DFT results

## YRhTe (F-43m)
r²SCAN results
crystallographic density D_x: 7.72 g/cm³
energy above the convex hull of competing phases: -33 meV per atom
crystal binding energy relative to isolated atoms: 5.18 eV/atom

## LaYNiMnO6 (P21)
r²SCAN results
crystallographic density D_x: 6.46 g/cm³
energy above the convex hull of competing phases: 16 meV per atom
crystal binding energy relative to isolated atoms: 6.13 eV/atom

## Sc3Ru2Si3 (Cmcm)
PBE results
crystallographic density D_x: 5.16 g/cm³
energy above the convex hull of competing phases: 9 meV per atom
crystal binding energy relative to isolated atoms: 5.83 eV/atom
DOS at E_F: 0.40 per eV per atom

## MnNbF8 (Cmmm)
r2SCAN+U+rVV10 results
crystallographic density D_x: 4.06 g/cm³
energy above the convex hull of competing phases: 54 meV per atom